Relaxed structures from a DFT study of these cases:
- bulk polar (Pca21) HfO2; stress-free
- bulk AlB2-type ZrB2; stress-free
- a shorted capacitor of polar (Pca21) HfO2 (001) between Zr-ended ZrB2(0001) electrodes; 8 cation planes thick, AlB2-type ZrB2 strained to fit the film, abrupt single-domain model

They can include metastable forms, forms that only their symmetry keeps from distorting, and reference structures, such as a clean host or a free molecule. Many lattices were held, and may come from another functional. Learned potentials proposed many of the starting structures, and made any amorphous part.

A periodic stack of film and electrode (60 B, 48 Hf, 96 O and 40 Zr atoms), relaxed in r2SCAN+rVV10 with its third lattice vector free:
244
Lattice="5.2214 0 0 0 15.0354 0 -1.8594 1.5709 34.0245" pbc="T T T"
Hf 5.219 4.768 0.008
Hf 2.617 7.422 0.036
O 3.488 0.812 0.692
O 0.888 1.443 0.724
O 0.882 11.421 0.701
O 3.507 5.835 0.823
O 0.898 6.376 0.79
O 3.487 10.801 0.874
O 4.098 13.413 1.046
O 1.502 13.823 1.033
O 4.108 3.403 1.101
O 1.512 8.783 1.135
O 1.51 3.788 1.239
O 4.143 8.445 1.216
Hf 0.219 12.407 2.399
Hf 2.84 14.783 2.391
Hf 0.26 2.424 2.467
Hf 2.869 4.771 2.493
Hf 0.257 7.42 2.474
Hf 2.863 9.746 2.505
O 4.587 0.732 3.157
O 1.977 1.401 3.199
O 4.625 5.741 3.239
O 2.003 6.432 3.244
O 1.953 11.428 3.194
O 4.586 10.779 3.264
O 3.867 13.42 3.644
O 1.261 13.784 3.637
O 3.906 3.376 3.698
O 1.296 3.766 3.747
O 1.285 8.78 3.729
O 3.907 8.387 3.752
Hf 2.516 12.421 4.941
Hf -0.094 14.765 4.93
Hf 2.518 2.405 4.981
Hf -0.084 4.745 5.005
Hf 2.521 7.42 5.015
Hf -0.094 9.753 5.007
O 3.392 0.713 5.684
O 0.77 1.411 5.688
O 3.383 5.724 5.718
O 0.778 6.43 5.734
O 3.379 10.745 5.72
O 0.786 11.44 5.707
O 4.077 3.368 6.236
O 4.09 13.396 6.205
O 1.475 13.795 6.201
O 1.472 3.762 6.258
O 4.077 8.387 6.273
O 1.468 8.788 6.269
Hf 0.244 2.402 7.492
Hf 2.857 4.741 7.512
Hf 0.254 7.423 7.524
Hf 2.868 9.752 7.523
Hf 0.249 12.422 7.478
Hf 2.862 14.753 7.467
O 4.598 0.708 8.212
O 1.992 1.405 8.202
O 4.617 5.716 8.21
O 1.994 6.432 8.24
O 4.62 10.73 8.218
O 1.995 11.448 8.221
O 1.297 13.793 8.75
O 3.91 3.365 8.752
O 1.297 3.76 8.766
O 3.918 8.379 8.794
O 1.311 8.786 8.794
O 3.907 13.393 8.752
Hf 2.519 2.399 9.994
Hf -0.081 4.759 10.017
Hf -0.094 9.725 10.043
Hf 2.514 12.437 10.007
Hf -0.093 14.754 10.001
Hf 2.502 7.423 10.057
O 3.387 0.711 10.739
O 0.772 1.4 10.732
O 3.367 5.7 10.687
O 3.389 10.749 10.709
O 0.783 6.415 10.79
O 0.781 11.436 10.757
O 4.078 3.359 11.261
O 1.462 3.742 11.272
O 4.06 8.385 11.317
O 1.443 8.782 11.322
O 4.081 13.401 11.294
O 1.469 13.801 11.291
Hf 0.248 2.415 12.516
Hf 2.861 4.731 12.484
Hf 2.858 9.789 12.517
Hf 0.266 12.428 12.537
Hf 2.874 14.77 12.523
Hf 0.248 7.449 12.663
O -0.646 5.688 13.153
O -0.615 0.727 13.292
O 2.003 1.435 13.256
O 1.993 6.393 13.308
O -0.618 10.764 13.285
O 2.023 11.519 13.267
O 3.966 3.381 13.782
O 1.337 3.81 13.797
O 3.831 8.406 13.799
O 1.374 8.961 13.812
O 3.948 13.398 13.841
O 1.336 13.849 13.844
Hf 2.5 2.506 15.007
Hf -0.071 4.906 14.968
Hf -0.182 9.606 15.038
Hf 2.277 7.464 15.06
Hf 2.473 12.486 15.08
Hf -0.136 14.727 15.078
O 3.707 1.042 15.921
O 1.093 1.162 15.9
O 1.068 11.171 15.9
O 3.723 6.093 16.004
O 3.694 11.027 15.952
O 3.865 3.637 16.235
O 1.263 3.569 16.332
O 1.223 6.016 16.263
O 3.704 8.596 16.352
O 1.142 8.661 16.433
O 1.223 13.646 16.384
O 3.825 13.6 16.381
Hf -0.197 7.243 17.226
Hf -0.155 12.1 17.323
Hf 2.434 15.159 17.305
Hf -0.11 2.385 17.416
Hf 2.568 4.874 17.353
Hf 2.49 9.895 17.46
O 3.276 1.984 18.366
O 0.677 10.367 18.432
O 3.384 11.526 18.54
O 0.784 15.819 18.516
O 0.597 13.019 18.894
O 3.211 14.343 18.901
Zr 1.54 2.395 20.135
Zr 4.096 3.904 20.123
Zr 4.023 6.912 20.122
Zr 1.465 8.429 20.139
Zr -1.077 9.945 20.146
Zr 1.419 5.423 20.159
Zr 1.518 11.449 20.207
Zr -1.094 15.933 20.185
Zr 4.083 12.936 20.292
Zr 1.467 14.44 20.29
B -0.243 2.423 21.949
B 0.615 3.91 21.928
B 2.355 3.918 21.931
B -0.275 5.417 21.925
B 3.21 5.415 21.926
B 0.595 6.923 21.927
B 2.337 6.922 21.928
B -0.262 8.419 21.932
B 3.223 8.426 21.924
B 3.24 2.418 21.95
B 0.627 9.921 21.956
B 2.365 9.916 21.956
B -0.241 11.42 21.979
B 3.234 11.419 21.981
B 0.615 12.932 22.016
B 2.355 12.936 22.014
B -0.257 14.448 22.012
B 3.227 14.449 22.013
B 0.623 15.958 21.977
B 2.37 15.96 21.972
Zr 1.488 2.422 23.789
Zr -1.126 3.918 23.78
Zr 1.484 5.419 23.769
Zr -1.128 6.917 23.77
Zr 1.482 8.417 23.777
Zr -1.127 9.918 23.786
Zr 1.489 11.422 23.802
Zr -1.119 12.935 23.808
Zr 1.491 14.449 23.809
Zr -1.12 15.958 23.805
B -0.252 2.418 25.616
B 3.228 2.416 25.612
B 0.617 3.916 25.606
B 2.358 3.918 25.607
B -0.254 5.417 25.599
B 3.227 5.415 25.601
B 0.616 6.916 25.596
B 2.356 6.917 25.597
B -0.255 8.42 25.599
B 3.227 8.419 25.596
B 0.615 9.924 25.603
B 2.356 9.925 25.604
B -0.255 11.431 25.61
B 3.225 11.43 25.611
B 0.615 12.938 25.616
B 2.355 12.939 25.618
B -0.253 14.446 25.619
B 3.228 14.445 25.618
B 0.618 15.95 25.618
B 2.358 15.951 25.62
Zr 1.49 2.416 27.441
Zr -1.122 3.911 27.434
Zr 1.489 5.408 27.425
Zr -1.123 6.911 27.418
Zr 1.484 8.421 27.414
Zr -1.13 9.93 27.418
Zr 1.481 11.436 27.424
Zr -1.126 12.94 27.43
Zr 1.489 14.446 27.433
Zr -1.121 15.949 27.438
B 0.629 6.914 29.229
B 2.366 6.912 29.224
B -0.251 8.426 29.214
B 3.233 8.422 29.218
B 0.601 9.934 29.238
B 2.346 9.937 29.232
B -0.271 11.439 29.245
B 2.35 12.937 29.249
B -0.249 2.416 29.286
B 3.232 2.411 29.283
B 0.616 3.905 29.288
B 2.354 3.911 29.285
B -0.25 5.408 29.254
B 3.226 5.403 29.271
B 3.209 11.44 29.256
B 0.609 12.942 29.254
B -0.248 14.44 29.262
B 3.236 14.445 29.257
B 0.631 15.948 29.272
B 2.366 15.946 29.272
Zr -1.102 6.929 30.962
Zr 1.51 8.432 30.95
Zr -1.147 9.921 30.992
Zr 1.414 11.437 31.038
Zr -1.161 12.934 31.045
Zr 1.524 14.421 31.021
Zr -1.069 15.94 31.028
Zr 1.52 2.399 31.092
Zr -1.128 3.912 31.098
Zr 1.457 5.435 31.051
O 2.422 6.996 32.369
O -0.177 8.453 32.357
O -0.433 11.359 32.526
O 2.314 12.842 32.543
O 2.205 9.945 32.623
O -0.409 5.477 32.652
Hf 3.214 11.424 33.907
Hf 0.658 3.992 33.96
Hf 0.715 13.926 33.992
Hf 3.286 16.476 33.978
